Simulation summary

According to DFT (r2SCAN), FeK4Te3 [No. 12] has an enthalpy of formation of -0.91 eV per atom.
According to hybrid DFT (HSE06), MgGeP2 [I-42d] has an enthalpy of formation of -0.39 eV per atom.
According to DFT (r2SCAN), BaF11Mn4 [No. 4] has an enthalpy of formation of -3.13 eV per atom.
According to DFT (r2SCAN), CrRh2Ru2 [No. 166] has an enthalpy of formation of -0.03 eV per atom.